## clinoenstatite-type MgGeO₃, (001) face, 5.1 Å slab
HSE06@PBE results
VBM depth below vacuum: 7.7 eV

## Ti₃Sr₂BaO₉ (space group #156)
GGA-PBE results
formation energy from the elements: -3.1 eV atom⁻¹

## GeSi3 (space group P1)
GGA-PBEsol results
a-axis length: 3.891 angstrom
b lattice parameter: 6.728 angstrom
lattice constant c: 10.28 angstrom

## Cr₂MnO₄ (space group #109), substitutional P impurity at the O site (P_O) (site 1 of 2), substitution level 1/16
GGA-PBEsol results
a-axis length: 6.006 angstrom
lattice constant c: 8.215 angstrom
average nearest-neighbor distance at the 4-coordinate dopant site: 2.233 angstrom
per-atom volume change ΔV/V_0: 2.409 %

## Ti4CN (space group I-4m2), (100) surface, 8.3 Å film
vdW-DF-cx results
electron work function: 3.1 eV

## S (space group Pm-3m)
GGA-PBE results
a-axis length: 2.584 angstrom
ρ_calc: 3.086 g/cm³
avg. NN distance r_NN: 2.584 angstrom
mean bond length at the S site for 6-fold coordination: 2.584 angstrom
experimental value: S (S8 molecular solid, Fddd): density = 2.07 g/cm³ (298 K)

## zinc-blende CdS, (110) face, 8.4 Å slab
GGA-PBE results
avg. NN distance r_NN: 2.508 angstrom
extent of the slab's atomic coordinates along the surface normal: 6.634 angstrom
shortest interatomic contact: 2.491 angstrom

## SnPbSeTe (space group #160)
HSE06@PBE results
theoretical smallest direct gap: 0.163 eV

## ZnCdS₂ (space group #156), (112̄0) face, 9.8 Å slab
revPBE results
CBM depth below vacuum: 3.8 eV

## TiNbC2 (space group R-3m), B substituting for C, 1 in 14
r²SCAN results
a-axis length: 3.129 angstrom
lattice constant c: 15.28 angstrom
average nearest-neighbor distance at the 6-coordinate dopant site: 2.238 angstrom
per-atom volume change ΔV/V_0: 0.685 %

## NaO₃Cl (space group #2), substitutional Br impurity at the Cl site (Br_Cl), substitution level 1/6
HSE06@PBE results
theoretical widest gap in the density of states around E_F: 5.985 eV
theoretical energy of the lowest unoccupied state relative to the highest occupied state: 5.985 eV

## Al₂AsN (space group #8)
r²SCAN results
shortest interatomic contact: 1.886 angstrom